First-principles data

1. Mo-decorated (10$\bar{1}$1)[1$\bar{2}$10] symmetric tilt grain boundary in hcp Ru, substituting for Ru, 2.53 solute atoms per nm²: r2SCAN nearest-neighbor Mo-Ru distance (shortest) 2.63 angstrom, Bader charge on the molybdenum solute 0.85 e, increase in normal expansion over the pure, solute-free grain boundary 0.03 angstrom
2. Co at the coincidence interface of Ru(0001) with Ti-terminated TiN(111), one solute atom per 1.01 nm², matched at 16:13 surface cells, rotated by 13.9°, TiN strained by 0.3% and 0.3%: PBEsol (remark: the same calculation in r2SCAN missed its lab check; an idealized interface, with no sites tried inside the TiN; the conductor would break within itself first) change in ideal work of separation per segregant atom, Rice-Wang thermodynamic model, segregant on the Ru fracture surface (negative if embrittling) 0.27 eV
3. ZnInGaO4 (R3m), Hf on Zn's site: HSE06 (remark: a further charge may be stable) highest stable charge state 2 e, q$_{min}$ (lowest stable charge state) 0.00 e
4. N on O's site in amorphous In-Ga-Zn oxide (In:Ga:Zn = 1:1:2), at an O site originally bonded to Ga at 1.83 Å, Zn at 1.95 Å, Zn at 1.97 Å, Zn at 2.05 Å: DD-PBE0 (remark: a learned potential made the glass; not checked against measurements, and a related check on crystals missed; one site in one model) (+/-) level's depth below the conduction band minimum 1.86 eV, (+/-) level relative to the valence band maximum 1.71 eV
5. extra H atom at an interstitial site near the amorphous Al$_2$O$_3$/amorphous InGaZnO$_4$ interface, 2.1 Å into the amorphous InGaZnO4 from interface 1, bonded to 1 O at charge +1, bonded to 1 Zn at charge -1: HSE06 (remark: one site in one model; one charge is only metastable; this method missed its lab check; includes rebonding) vertical defect level above the valence band edge of amorphous InGaZnO$_4$, charge state 0 to +1 0.09 eV, E(q = +1, geometry of q = 0) − E(q = +1, relaxed geometry) 6.00 eV, mass-weighted displacement ΔQ between charge states +1 and 0 12.9 amu^½ Å
6. gas-phase reaction Si(OiPr)4 + H2S → Si(OiPr)3(SH) + iPrOH: transition-state theory on r2SCAN-D4//PBE0-D3(BJ) (remark: not checked against measurements; the barrier from the reactants' complex may be much higher) log10 of the pseudo-first-order rate constant in s⁻¹ at 100 Pa of co-reactant and 200 °C -11.3, log10 of the pseudo-first-order rate constant in s⁻¹ at 100 Pa of co-reactant and 300 °C -9.0, log10 of the pseudo-first-order rate constant in s⁻¹ at 100 Pa of co-reactant and 400 °C -7.4
7. AlF2I adsorbed on Al-terminated γ-TiAl(110): rev-vdW-DF2 ΔE$_{ZPE}$ upon adsorption 0.01 eV, net adsorbate charge (Bader partitioning of the electron density) -1.22 e, Δφ on adsorption at 1.37 nm² per adsorbate 0.54 eV, highest-frequency harmonic mode of the adsorbate 495 cm-1
8. Si0.5Ge0.5(100)-(2×1), with one Cl on each dimer atom, reaction Cl* + SiH2Cl2 → H* + SiHCl3, 1.22 nm² cell, gas at 10 Pa: transition-state theory on optB88-vdW//r2SCAN+rVV10 (remark: r2SCAN+rVV10 missed its lab check on sticking probabilities; one random arrangement of the alloy) lg(r$_{net}$ / s⁻¹) per site, competing pathways excluded, T = 150 °C -12.0, lg(r$_{net}$ / s⁻¹) per site, competing pathways excluded, T = 250 °C -9.7, lg(r$_{net}$ / s⁻¹) per site, competing pathways excluded, T = 350 °C -8.1, lg(r$_{net}$ / s⁻¹) per site, competing pathways excluded, T = 450 °C -6.9
9. polar orthorhombic (Pca21) Hf0.5Zr0.5O2 with Ce on 6.25% of the cation sites, (111) film at -3% biaxial strain, one quasi-random Hf15Zr15Ce2O64 cell, single domain, axis 1 the long one and 3 along the polarization as counted from fluorite: r2SCAN+rVV10 (remark: not checked against measurements) d$_{33}$,f along the film normal -5.02 pm/V
10. surface reaction H$_2$O(ads) + O(ads) → 2 OH(ads) on Ir(211): optB88-vdW//rev-vdW-DF2 (remark: not checked against measurements) reaction energy at infinite separation of the adsorbed species -0.45 eV
11. amorphous HfO$_2$ film surface with an areal OH density of 6.7/nm², reaction O-H* + Hf(NMe2)4 → O-Hf(NMe2)3* + HNMe2 (Hf(NMe2)4 = tetrakis(dimethylamido)hafnium) at a full inhibitor layer of aniline (bound by aniline + OH* → C6H6N* + H2O; 4.2 per nm²), less one molecule per cell,, 1.19 nm² cell, gas at 10 Pa: transition-state theory on rev-vdW-DF2//r2SCAN+rVV10 (remark: not checked against measurements; a surface atom is drawn up, over an unknown barrier; an unconfirmed saddle; one patch of a glass that a learned potential made; with estimated vibrations) lg(r$_{net}$ / s⁻¹) per site, competing pathways excluded, T = 150 °C -11.6, lg(r$_{net}$ / s⁻¹) per site, competing pathways excluded, T = 250 °C -10.6, lg(r$_{net}$ / s⁻¹) per site, competing pathways excluded, T = 350 °C -9.8
12. [PtCl2(OH)2(H2O)2](aq) + H⁺(aq) + Cl⁻(aq) = [PtCl3(OH)(H2O)2](aq) + H2O: DLPNO-CCSD(T)/CBS//B3LYP-D4 plus ωB97M-V/SMD solvation with no outer waters and a literature proton hydration energy (remark: not checked against measurements, and ωB97M-V/SMD's mean absolute error on binding constants is 8.1 log units) decimal logarithm of the equilibrium constant K at 25 °C 13.2
13. amorphous TiO2 with 4.1 OH per nm², carrying the product of O-H* + Ru(PhEt)(Et-chd) → O-Ru(PhEt)(Et-chd·H)*, reaction Ru(PhEt)(Et-chd·H)* + H2 → RuH(PhEt)(Et-chd·H)* + H* (with that H on an atom that held the fragment), 1.46 nm² cell, gas at 10 Pa: transition-state theory on optB88-vdW//r2SCAN+rVV10 (remark: not checked against measurements; a lower path may exist; one patch of a glass that a learned potential made; the precursor's own reaction is doubtful; with estimated vibrations) log10 of the surface reaction rate constant relative to the adsorbed state, k in s⁻¹, T = 250 °C -0.5
14. Ge, $\mathrm{Mo_{i}}$ center: r2SCAN (remark: the spin is unsure; a lower state may be missing) number of unpaired electrons in the +1 charge state 1, local magnetic moment on the Mo atom in charge state +1, within its PAW sphere 0.55 μ_B
15. LiPd (P$\bar{6}$m2): r2SCAN (remark: not checked against measurements) Li s-orbital share of the PDOS at E$_F$ 18 %, Li p contribution to the projected density of states at the Fermi level 1 %, Pd s-orbital share of the PDOS at E$_F$ 13 %, Pd p contribution to the projected density of states at the Fermi level 2 %, percentage Pd d character of the projected density of states at the Fermi level 65 %
16. bare tungsten(110), reaction Hf(OtBu)4 → C16H35HfO4* + H* (by C-H scission; Hf(OtBu)4 = tetrakis(tert-butoxo)hafnium) at a full inhibitor layer of butanal (bound by butanal → C4H7O* + ½ H2; 4.0 per nm²), 1.48 nm² cell: rev-vdW-DF2//r2SCAN+rVV10 (remark: not checked against measurements) transition-state energy referenced to the reactants at infinite separation 2.09 eV, E$_{TS}$ − E$_{IS}$, with the adsorbed state as initial state (IS) 2.69 eV, transition-state destabilization by the inhibitor (positive if raised), inhibited minus uninhibited surface at their respective best sites 4.31 eV, reaction energy from the separated reactants to the adsorbed products 1.35 eV
17. aqueous equilibrium [Ce(NH2OH)(H2O)7]³⁺ ⇌ [Ce(NH2O)(H2O)6]²⁺ + H2O + H⁺, ligand, in any protonation state: hydroxylamine: PBE0-D3(BJ)/SMD//B3LYP-D4 with 12 explicit outer waters (remark: the same calculation in ωB97M-V/SMD missed its lab check; the method's mean absolute error on like measurements is 2.2 log units) negative base-10 logarithm of the acid dissociation constant at 25 °C 4.3
18. *SiH$_2$CH$_2$CHCH$_2$ → *SiHCH$_2$CHCH$_2$ + *H on the Co/Si-terminated CoSi(100) facet: rev-vdW-DF2 length of the breaking Si-H bond in the transition state 2.50 angstrom, transition-state imaginary-mode wavenumber with immobile slab atoms, sign dropped 302 cm-1, net Bader charge of the adsorbate at the transition state -0.08 e, ZPVE correction to the forward barrier height -0.05 eV
19. gaseous Ca(O2CH)2⁺, doublet, rearranged, cation of: bis(formato)calcium: ωB97X-D3(BJ) zero point energy (ZPE) 1.216 eV
20. fcc Al(111) roughened by a compact island of about half a monolayer of its own atoms, 111 Å² surface cell: r2SCAN + Boltzmann transport (remark: this method missed its lab check) fraction of drift momentum lost in surface scattering, 1 - p (0 if specular) 0.938, excess resistivity × film thickness per surface, thick-film limit 8.88 μΩ cm nm
21. Nb$_3$B$_3$C (Cmcm), r2SCAN structure, axes c < a < b: r2SCAN ρ₀λ product along a (constant mean free path approximation) 12.5 ×10⁻¹⁶ Ω m², ρ₀λ product along b (constant mean free path approximation) 38.9 ×10⁻¹⁶ Ω m², resistivity–mean free path product for transport along c, constant-λ approximation 13.5 ×10⁻¹⁶ Ω m², ρλ product (constant mean free path, from the direction-averaged conductivity) 16.7 ×10⁻¹⁶ Ω m²
22. YIr$_3$B$_2$ (P6/mmm), r2SCAN structure: LAK Fermi velocity averaged over the Fermi surface 6.05 ×10⁵ m/s
23. aqueous cleavage of the Ge-H bond of GeH(GeH3)2-H (a cluster model of germanium) by F⁻ with NH4⁺, 3 further explicit waters, etchant at 1 mol/L, its parts already together, direct path with no adduct: r2SCAN-D4/SMD//B3LYP-D4 (remark: this method missed its lab check; ωB97M-V's barriers for Ge and SiGe are far above those from measured etch rates) Gibbs energy of activation at 25 °C taken as the largest increase from the reactants or any preceding minimum 135.8 kJ mol⁻¹, per-bond log10 TST rate (rate in s⁻¹) for 1 M preassociated etchant at T = 25 °C -11.0
24. an isolated pair of neutral In and W atoms, lowest electronic state found: scalar-relativistic r2SCAN E(HOMO) at a distance of 0.4 Å -5.04 eV, E(HOMO) at a distance of 0.45 Å -4.89 eV, E(HOMO) at a distance of 0.5 Å -4.68 eV, E(HOMO) at a distance of 0.6 Å -4.98 eV, E(HOMO) at a distance of 0.7 Å -4.62 eV, E(HOMO) at a distance of 0.8 Å -4.37 eV